Calculated properties

According to PET-OMat-S+D3(BJ) (machine-learned potential), Ga3Al5Sb7As (P1) has a polycrystalline longitudinal elastic wave velocity vl of 4.483 km s⁻¹, a transverse sound velocity vt of the polycrystalline aggregate of 2.520 km s⁻¹ and an elastic Debye temperature θD of 274.2 K.
At the PBEsol level, orthorhombic Cd1 Mg1 S3 Zn1 (C2221) shows a polycrystalline longitudinal elastic wave velocity vl of 5.013 km s⁻¹, a transverse sound velocity vt of the polycrystalline aggregate of 2.397 km s⁻¹ and an elastic Debye temperature θD of 286.1 K.
At the PBEsol level, trigonal Al3 B1 Ga5 N12 Sc3 (P31m) shows a polycrystalline longitudinal elastic wave velocity vl of 7.750 km s⁻¹, a transverse sound velocity vt of the polycrystalline aggregate of 3.890 km s⁻¹ and an elastic Debye temperature θD of 579.2 K.
At the EAM (force field) level, Cr3Si-type Mo3Pt shows a polycrystalline longitudinal elastic wave velocity vl of 5.667 km s⁻¹, a transverse sound velocity vt of the polycrystalline aggregate of 2.912 km s⁻¹ and an elastic Debye temperature θD of 385.0 K.
According to PBEsol, triclinic ordered Hf0.25Zr0.75O2 (P1) has a polycrystalline longitudinal elastic wave velocity vl of 7.016 km s⁻¹, a transverse sound velocity vt of the polycrystalline aggregate of 3.849 km s⁻¹ and an elastic Debye temperature θD of 571.6 K.
According to LDA, orthorhombic ordered Sn0.25Ge0.125Si0.625 (Amm2) has a polycrystalline longitudinal elastic wave velocity vl of 5.960 km s⁻¹, a transverse sound velocity vt of the polycrystalline aggregate of 3.535 km s⁻¹ and an elastic Debye temperature θD of 411.1 K.
According to PET-OMat-S (machine-learned potential), monoclinic As1 Ga2 In1 P2 (Cc) has a polycrystalline longitudinal elastic wave velocity vl of 4.996 km s⁻¹, a transverse sound velocity vt of the polycrystalline aggregate of 2.897 km s⁻¹ and an elastic Debye temperature θD of 334.1 K.
At the PBEsol level, SrCa2AsBr3 (P4/mmm) shows a polycrystalline longitudinal elastic wave velocity vl of 4.193 km s⁻¹, a transverse sound velocity vt of the polycrystalline aggregate of 2.456 km s⁻¹ and an elastic Debye temperature θD of 259.5 K.